With rev-vdW-DF2, we obtain for the reaction AlH2Cl* → AlH2* + Cl* on Al-terminated RuAl(100) a breaking Al-Cl bond distance at the TS of 3.35 angstrom, an abs(ν_imag) at the TS, rigid slab of 44 cm⁻¹, a net adsorbate charge at the transition state from Bader analysis of -1.70 e and a ΔZPE‡ (forward) of -0.04 eV.